Simulation summary

- freestanding (011)-oriented Hf0.5Zr0.5O2 thin film 8 cation layers thick, cut from the ferroelectric orthorhombic Pca2_1 phase, polar axis c, Hf and Zr in alternate planes, at +1.5% biaxial strain, with 1 × (OH⁻ added on the positive face and H⁺ added on the negative face) per 39 Å² cell: r²SCAN on r²SCAN+rVV10 geometries (remark: not checked against measurements; rough, as the bare film leaves this phase) formation energy per pair of surface charges from the clean film and H2O (negative when energetically favoured) -0.998 eV
- freestanding (011)-oriented ZrO2 thin film 8 cation layers thick, cut from the ferroelectric orthorhombic Pca2_1 phase, c-axis polarization, per 38 Å² cell: 2 extra F⁻ on the positive side, 2 F in place of O on the negative side: HSE06 on r²SCAN+rVV10 geometries (remark: not checked against measurements; includes the effect of the field from its faces' net charge; it may have no barrier to the lower form; rough, as the bare film leaves this phase; only metastable) energy of reaction of HF with the clean slab to give surface charges and H2O, per charge pair (negative if downhill) -1.335 eV
- freestanding (001)-oriented HfO2 thin film 6 cation layers thick, cut from the ferroelectric orthorhombic Pca2_1 phase, polar axis [001], 2 NH3 added to each side of the 26 Å² surface cell, positive and negative refer to the as-cut polarization: r²SCAN+rVV10 (remark: not checked against measurements; the film left that phase as it relaxed, and what it became depends on the search; rough, as the bare film leaves this phase) ΔE_ads per NH3 vs. the bare slab (exothermic if negative) -1.083 eV